First-principles data

Formula, Symmetry, System, Method, Remark, Result
ruthenium monosilicide, #221, "free-standing wire, 0.81 nm across and running along [100],, 12 atoms per repeat, as Ru6Si6, 300 K, current along the wire", r2SCAN meta-GGA, "not checked against measurements; magnetic here, unlike the bulk, perhaps spuriously; functionals differ widely on its moments; its moments gain little, and may vanish with more k-points", ballistic conductance 6.07 G₀; ballistic conductance per cross-sectional area 0.921 ×10¹⁵ S/m²; ratio to the bulk's ballistic conductance per area 2.13; ratio to the bulk's conductivity (at the same constant relaxation time) 0.869; share of the ballistic conductance in the majority spin channel 42 %
niobium disilicide, #180, "free-standing wire, 0.45 nm across and running along [10-10],, 9 atoms per repeat, as Nb3Si6, 300 K, current along the wire", r2SCAN meta-GGA, not checked against measurements; partly reconstructed from the ideal cut, ballistic conductance 1.91 G₀; ballistic conductance per cross-sectional area 0.937 ×10¹⁵ S/m²; ratio to the bulk's ballistic conductance per area 2.72; ratio to the bulk's conductivity (at the same constant relaxation time) 4.69
AlIr, #221, "free-standing wire, 1.47 nm across and running along [100],, 38 atoms per repeat, as Al19Ir19, 300 K, current along the wire", PBEsol + non-self-consistent spin-orbit coupling on rescaled r2SCAN geometries, not checked against measurements, ballistic conductance 15.7 G₀; ballistic conductance per cross-sectional area 0.716 ×10¹⁵ S/m²; ratio to the bulk's ballistic conductance per area 2.20; ratio to the bulk's conductivity (at the same constant relaxation time) 1.74
NiAl, Pm-3m, "free-standing 1.15 nm diameter [110] nanowire, 36 atoms per repeat, as Al18Ni18, 300 K, current along the wire", RPBE on rescaled r2SCAN geometries, "not checked against measurements; functionals differ widely on its moments; its moments gain little, and may vanish with more k-points", ballistic conductance 12.2 G₀; ballistic conductance per cross-sectional area 0.875 ×10¹⁵ S/m²; ratio to the bulk's ballistic conductance per area 0.878; ratio to the bulk's conductivity (at the same constant relaxation time) 0.453
niobium phosphide, #109, "free-standing wire, 0.78 nm across and running along [100],, 10 atoms per repeat, as Nb5P5, 300 K, current along the wire", RPBE on rescaled r2SCAN geometries, not checked against measurements, ballistic conductance 3.45 G₀; ballistic conductance per cross-sectional area 0.551 ×10¹⁵ S/m²; ratio to the bulk's ballistic conductance per area 8.89; ratio to the bulk's conductivity (at the same constant relaxation time) 7.72
Os, P63/mmc, "free-standing 0.95 nm diameter [10-10] nanowire, 24 atoms per repeat, 300 K, current along the wire", PBEsol on rescaled r2SCAN geometries, not checked against measurements; functionals differ widely on its moments, ballistic conductance (Fermi level shifted by -0.2 eV) 5.83 G₀; ballistic conductance (Fermi level shifted by -0.1 eV) 4.87 G₀; ballistic conductance (Fermi level shifted by +0.1 eV) 5.82 G₀; ballistic conductance (Fermi level shifted by +0.2 eV) 5.85 G₀
Ru, P63/mmc, "free-standing 0.94 nm diameter [10-10] nanowire, 24 atoms per repeat, 300 K, current along the wire", PBEsol on rescaled r2SCAN geometries, not checked against measurements; functionals differ widely on its moments, ballistic conductance 7.70 G₀; ballistic conductance per cross-sectional area 0.871 ×10¹⁵ S/m²; ratio to the bulk's ballistic conductance per area 0.614; ratio to the bulk's conductivity (at the same constant relaxation time) 0.178
niobium arsenide, #109, "free-standing wire, 0.62 nm across and running along [100],, 6 atoms per repeat, as Nb3As3, 300 K, current along the wire", PBEsol + non-self-consistent spin-orbit coupling on rescaled r2SCAN geometries, not checked against measurements, ballistic conductance 4.97 G₀; ballistic conductance per cross-sectional area 1.28 ×10¹⁵ S/m²; ratio to the bulk's ballistic conductance per area 27.5; ratio to the bulk's conductivity (at the same constant relaxation time) 32.9